Formula; Space group; Case; Functional; Remark; Result
β-silicon carbide; -; silicon-site iron, net spin 2 μB at charge +2 and 1 μB at charge +1; HISS; "the spin is unsure; such barriers missed their lab check, and real ones can be far lower"; "classical h⁺ capture barrier (CCD curve crossing, q_initial = +1) 0.00 eV; Marcus barrier height for hole trapping at the defect with charge +1 0.00 eV"
RuF5* → RuF4* + F* on Ru/Si-terminated CsCl-type RuSi(110) with 10.3 F/nm² preadsorbed; -; 0.97 nm² cell; RPBE//rev-vdW-DF2; "the layer has a lower arrangement that the search missed; the surface itself rearranges; counts from the reactant's rearranged layer; the top may be too high, as its layer is in a higher form than the reactant's; the search may have missed a lower arrangement of the layer; may include a further rebuilding of the surface; the layer is metastable; any barrier to entering the layer is left out; no saddle was found on the path"; apparent barrier along the proposed path, referenced to the gas-phase reactant -1.66 eV
Ni substituting for Si at the coincidence interface of Si-terminated CoSi2(111) with β-Si3N4(0001); -; one solute atom per 0.49 nm², matched at 4:1 surface cells, rotated by 0°, Si3N4 strained by -1.2% and -1.2%; r²SCAN; "not checked against measurements; an idealized interface, with no sites tried inside the Si3N4; depends on the coverage, as the cell is narrow"; segregation energy at the most stable site, relative to a substitutional site in bulk CoSi2 (negative = favorable segregation) -0.35 eV
AlIr; Pm-3m; iridium-site hafnium; PBEsol on r2SCAN geometries; "not checked against measurements; may not be converged with the cell's size"; Hf impurity formation energy, referenced to bulk Hf and bulk Ir 2.73 eV